- ScAlCO in P63mc, no. 186, [1-100] axis strained uniaxially by -0.8%: DFT (PBEsol) (remark: without LO-TO splitting) highest-frequency Γ mode without LO–TO splitting 809 cm-1
- Al4C2SSe in I-4: DFT (PBEsol) (remark: without LO-TO splitting) highest-frequency Γ mode without LO–TO splitting 757 cm-1
- YScCuAg in F-43m, no. 216: PET-OMat-S (machine-learned potential) (remark: without LO-TO splitting) highest-frequency Γ mode without LO–TO splitting 180 cm-1
- Hf2Mo2C3 in I4/mmm: SevenNet-0 (machine-learned potential) (remark: without LO-TO splitting) highest-frequency Γ mode without LO–TO splitting 611 cm-1
- MgScNO in P4/mmm: PET-OMAD-S (machine-learned potential) (remark: without LO-TO splitting) highest-frequency Γ mode without LO–TO splitting 547 cm-1
- Hf3TaSe6Te2 in P2/m: r2SCAN+rVV10 (remark: without LO-TO splitting) highest-frequency Γ mode without LO–TO splitting 232 cm-1
- H4SnP2F2 in C2/m, no. 12, -3% (001) biaxial strain: r2SCAN+D3(BJ) (remark: without LO-TO splitting) highest-frequency Γ mode without LO–TO splitting 2492 cm-1
- SnGe4 in Imma, no. 74, +2.4% biaxial strain parallel to (100), zero out-of-plane strain: r2SCAN meta-GGA (remark: without LO-TO splitting) highest-frequency Γ mode without LO–TO splitting 263 cm-1